* rocksalt SrO with 4 Sr replaced by Ba in a supercell of 16 formula units, single quasirandom supercell with P1 symmetry at zero stress: PBEsol (remark: not checked against measurements) softest optical mode frequency at Γ (32 atoms per cell, LO-TO splitting not included) 75 cm-1, frequency of the hardest optical Γ mode in the 32-atom cell with no LO-TO correction 427 cm-1
* perovskite cell of 8 SrTiO3 units with co-substitution of 4 Sr by Ba and 4 Ti by Zr, single quasirandom supercell with P1 symmetry at zero stress: PBEsol (remark: not checked against measurements) softest optical mode frequency at Γ (40 atoms per cell, LO-TO splitting not included) 58 cm-1, frequency of the hardest optical Γ mode in the 40-atom cell with no LO-TO correction 813 cm-1
* perovskite-phase BaZrO3 with 2 lanthanum substituted for barium and 1 barium vacancy for every 8 formula units, lowest in energy of the configurations tested, no applied stress, space group Pm: PBEsol (remark: not checked against measurements) softest optical mode frequency at Γ (39 atoms per cell, LO-TO splitting not included) 48 cm-1, frequency of the hardest optical Γ mode in the 39-atom cell with no LO-TO correction 784 cm-1
* perovskite SrTiO3 with 2 Ba for Sr and 2 Hf for Ti in 8 formula units, one quasi-random cell, stress-free, space group Cc: PBEsol (remark: not checked against measurements) softest optical mode frequency at Γ (40 atoms per cell, LO-TO splitting not included) 62 cm-1, frequency of the hardest optical Γ mode in the 40-atom cell with no LO-TO correction 842 cm-1